Calculated properties

the gas-phase oxidative addition RuCl2(CO)2 + CH3CH2I → Ru(C2H5)Cl2I(CO)2; PW6B95-D3(BJ)//ωB97X-D3(BJ) (remark: the same calculation in ωB97M-V missed its lab check on activation energies; backside and radical paths weren't searched); activation enthalpy at 298 K relative to the separated reactants on the singlet surface: 27.1 kJ mol⁻¹